We ran PBEsol, Reuss's bound at 300 K on LiTiO2 in I41/amd and found that its Reuss-averaged bulk modulus at 300 K (PBEsol) is 165.7 GPa.
When 9R-Si in R-3m is calculated with PBEsol, Reuss's bound at 300 K, the Reuss-averaged bulk modulus at 300 K (PBEsol) is 92.1 GPa. Experimentally, Si (cubic diamond, Fd-3m) has a bulk modulus of 98 GPa (298 K).